DFT results

formula	symmetry	functional	remark	highest zone-center phonon [cm⁻¹]
MgHg2Zn3Se6	P3m1	DFT (PBEsol)	without LO-TO splitting	307